r2SCAN molecular dynamics predicts that the recoil ejection of S from the surface of initially bare monoclinic HfO2(-111), then modified (O replaced by S: 3.1 per nm²) (kick along the outward normal to the S atom, which has 2 S-Hf bonds to the surface and is outermost, 1.31 nm² cell at 0 K, one trajectory after a recoil of 7.964 eV) has a magnetic moment within the S's atomic spheres (at 95.75 fs) of 0.84 μB.